DFT results

[HSE06] quartz (SiO2) (space group P3_221), boron substitutional on silicon next to a phosphorus substitutional on silicon, charge -1, spin 1/2, about C1 symmetry, nucleus: Si with 4 O at 1.60 to 1.63 Å, 3.13 Å from the atom with the most spin (remark: this charge is never the stable one): net unpaired spin inside the atomic Voronoi polyhedron = 0.009 electrons, s-orbital spin population in the atom's PAW sphere = 0.001 electrons, integrated p spin density inside the atomic PAW sphere = 0.003 electrons, d-orbital spin population in the atom's PAW sphere = 0.004 electrons
[PBEsol on HSE06 geometries] β-Si3N4 (space group P6_3/m), titanium interstitial, charge +1, spin 3/2, about S6 symmetry, nucleus: Si with 4 N at 1.73 to 1.74 Å, 5.75 Å from the atom with the most spin, mean of 6 alike: net unpaired spin inside the atomic Voronoi polyhedron = 0.001 electrons
[HSE06] Si, antimony–vacancy pair, charge -2, spin 1/2, about D3d symmetry, nucleus: Si with 4 Si at 2.36 to 2.39 Å, 2.39 Å from the atom with the most spin, mean of 6 alike (remark: probably depends on the cell's size; sensitive to the k-mesh): net unpaired spin inside the atomic Voronoi polyhedron = 0.024 electrons, s-orbital spin population in the atom's PAW sphere = 0.002 electrons, integrated p spin density inside the atomic PAW sphere = 0.007 electrons, d-orbital spin population in the atom's PAW sphere = 0.001 electrons
[r2SCAN on HSE06 geometries] hexagonal La2O3 (space group P-3m1), vacancy of O next to a vacancy of O, charge -2, spin 1, on the O site with 6 La at a mean 2.73 Å and the O site with 4 La at a mean 2.39 Å, about Cs symmetry, nucleus: La with 7 O at 2.35 to 2.80 Å, 5.36 Å from the atom with the most spin, mean of 2 alike: net unpaired spin inside the atomic Voronoi polyhedron = 0.024 electrons